Crystal; Case; Method; Remark; Result
amorphous SiO2 surface with an OH density of 4.1 nm⁻²; "tricarbonyl(trimethylenemethane)ruthenium adsorbed on a full inhibitor layer of pivalic acid (bound by tBuCOOH + OH* → C5H9O2* + H2O; 2.8 per nm²), 1.45 nm² supercell"; r2SCAN+rVV10; "not checked against measurements; one patch of a glass that a learned potential made; the slab has a lower form"; molecular adsorption energy (negative if bound) -0.64 eV
CuAu-I GaAlAs2; W interstitial, chemically ordered alloy; DD-RSH-CAM; "a lower state may be missing; spin-orbit coupling matters here, and is left out; less sure for a partly filled d or f shell; a charge may not be stable; this method missed its lab check"; "transition level above valence band (+3/+2) 0.10 eV; transition level below conduction band (+3/+2) 1.93 eV"
interstitial H in amorphous InGaZnO4 of low density (5.53 g/cm³); charge -1, with H bonded to In at 1.91 Å, In at 2.02 Å, Zn at 2.18 Å, and 2.42 Å from the nearest O; DFT-r2SCAN; "a learned potential made the glass; this method's wavenumbers just missed their lab check"; "highest harmonic wavenumber of H 1341 cm-1; Bader charge of H -0.48 e"
amorphous 4:1:1 indium-gallium-zinc oxide; "O atom (bonded to 2 In and 2 Ga; 3.69 Å from the defect) at an O vacancy (charge 0; the missing O was bonded to 3 In and 1 Zn; nearest metals In at 1.7 Å, In at 2.1 Å, Zn at 2.3 Å, In at 2.4 Å and Zn at 3.3 Å)"; DFT-r2SCAN; "not checked against measurements; a learned potential made the glass; it may ionize in a larger cell; with the core hole its sign may differ"; "initial-state O 1s binding-energy shift (relative to its element's mean in the defect-free film) 0.54 eV; initial-state O 1s binding-energy shift (relative to the same atom without the defect) 0.01 eV"
bare Ru(0001); "reaction RuCpEt(CO)2 → C9H9O2Ru* + H* (by C-H scission; RuCpEt(CO)2 = dicarbonyl(cyclopentadienyl)(ethyl)ruthenium) at a full inhibitor layer of acetylacetone (enol) (bound by Hacac → C5H7O2* + ½ H2; 2.5 per nm²), 1.57 nm² cell"; r2SCAN+rVV10; "not checked against measurements; the inhibitors move aside, over an unknown barrier"; "transition-state energy (relative to the separated reactants) 0.65 eV; activation barrier (from the adsorbed state) 1.46 eV; shift of the transition-state energy by the inhibitor (inhibited less uninhibited surface, each at its best site) 3.69 eV; reaction energy (from the separated reactants to the adsorbed products) -0.01 eV"
asymmetric 44.4° grain boundary (1 -11 5)/(-1 -1 1) (Σ21) in bcc Mo; -; r2SCAN + Landauer transport; "this method missed its lab check; a form of nearly equal energy has another resistance"; "specific resistance 0.820 fΩ m²; mean electron reflection probability (incident from the (1 -11 5) grain) 50.0 %; mean electron reflection probability (incident from the (-1 -1 1) grain) 49.7 %; Landauer conductance per area 0.6081 ×10¹⁵ S/m²"
bismuth-doped 4H-SiC (P6_3mc) containing 1.0×10²¹ cm⁻³ of substitutional Bi_C (2.08% of that sublattice); periodic neutral impurity centers of 3m symmetry, hexagonal site with a first shell of 4 Si, pristine r2SCAN lattice vectors, non-SOC calculation; DFT-r2SCAN; "not checked against measurements; another form is close in energy, and other methods may prefer it; one dopant per cell can't show mixed charge states"; number of free electrons per dopant 1
NiSi(111) with a mixed Ni/Si surface termination, covered by an acac adlayer; 1.16 nm² cell, acac: acetylacetonate; rev-vdW-DF2; "not checked against measurements; the surface itself rearranges; a forced packing, past saturation"; mean formation energy per adsorbate (5.2 per nm², against CH4(g), H2O(g) and H2(g)) 5.26 eV
otherwise clean Si(111)-2x2 adatom structure; reaction H* + H* → H2(g) (recombinative desorption) at an adatom and the nearest rest atom (Si-H and Si-H), 1.54 nm² surface cell; RPBE//r2SCAN+rVV10; r2SCAN+rVV10 missed its lab check on barriers; "activation barrier 2.22 eV; reverse barrier (from the adsorbed products) 0.84 eV"
wurtzite GaN; nitrogen–gallium divacancy (v_N–v_Ga), charge -1, spin 1/2, about C1 symmetry, nucleus: Ga with 4 N at 1.92 to 1.96 Å, 1.92 Å from the atom with the most spin, the higher in isotropic coupling's size of 2 such; DD-PBE0 on HSE06 geometries; -; "quadrupole coupling eQVzz/h of ⁶⁹Ga 11.7 MHz; net spin on the atom (in its Voronoi cell) -0.003 electrons"
Ti(NMe2)4 adsorbed on 4H-SiC(0001), with one OH on each top Si atom; molecular adsorbate, areal density 1.02 nm⁻²; r2SCAN+rVV10; an idealized termination; "deformation energy of the surface 0.04 eV; deformation energy of the adsorbate 0.12 eV; interaction energy of the deformed adsorbate and surface -0.86 eV; nonlocal dispersion term of the adsorption energy -0.62 eV"
amorphous 5:1:3 indium-gallium-zinc oxide; "In atom (bonded to 6 O; 3.95 Å from the defect) at an O vacancy (charge 0; the missing O was bonded to 1 Ga and 2 Zn; nearest metals Ga at 1.6 Å, Zn at 1.7 Å, Zn at 1.8 Å, In at 3.0 Å and Ga at 3.4 Å)"; DFT-r2SCAN; "not checked against measurements; a learned potential made the glass; with the core hole its sign may differ"; "initial-state In 1s binding-energy shift (relative to its element's mean in the defect-free film) -0.37 eV; initial-state In 1s binding-energy shift (relative to the same atom without the defect) -0.02 eV"
β-Si3N4; Si–B defect pair (Si_N–B_Si), net charge +2, on the nitrogen lattice site with 3 N–Si bonds of 1.73 Å; DFT-r2SCAN; such values missed their lab check; "initial-state N 1s binding-energy shift from the perfect crystal (one atom 1.4 Å from the defect's centre) 2.93 eV; initial-state N 1s binding-energy shift from the perfect crystal (one atom 1.9 Å from the defect's centre) 1.63 eV; initial-state N 1s binding-energy shift from the perfect crystal (one atom 2.0 Å from the defect's centre) 1.44 eV; initial-state N 1s binding-energy shift from the perfect crystal (one atom 2.7 Å from the defect's centre) 3.11 eV; initial-state N 1s binding-energy shift from the perfect crystal (one atom 3.6 Å from the defect's centre) 0.95 eV; initial-state N 1s binding-energy shift from the perfect crystal (one atom 3.9 Å from the defect's centre) 0.94 eV"
the reaction cyclo[CH2CH2CH2CHCH]* → cyclo[CH2CH2CHCHCH]* + H* on Al/Sc-terminated Al3Sc(111); -; harmonic transition-state theory on r2SCAN+rVV10//rev-vdW-DF2; the same calculation in rev-vdW-DF2 missed its lab check on barriers; "log10 of the forward rate constant in s⁻¹ (200 °C) 6.9; log10 of the forward rate constant in s⁻¹ (300 °C) 8.0; log10 of the forward rate constant in s⁻¹ (400 °C) 8.8; log10 of the backward rate constant in s⁻¹ (300 °C, per site at unit coverages) 8.2; log10 of the reaction probability per collision from the gas (300 °C) -1.6"
*Si2H6 + *I → *SiH3SiH2 + *HI over Si-terminated HfSi(210) (cell axes b < c < a); -; harmonic transition-state theory on r2SCAN+rVV10//rev-vdW-DF2; the same calculation in rev-vdW-DF2 missed its lab check on barriers; "log10 of the forward rate constant in s⁻¹ (200 °C, per site at unit coverages) -2.2; log10 of the forward rate constant in s⁻¹ (300 °C, per site at unit coverages) 0.7; log10 of the forward rate constant in s⁻¹ (400 °C, per site at unit coverages) 2.7; log10 of the backward rate constant in s⁻¹ (300 °C, per site at unit coverages) 7.5"
gas-phase EI fragmentation GeBrI2 + e⁻ → [GeI2]⁺ + Br + 2e⁻; -; PBE0-D3(BJ)//ωB97X-D3(BJ); not checked against measurements; thermochemical threshold energy at 0 K 10.64 eV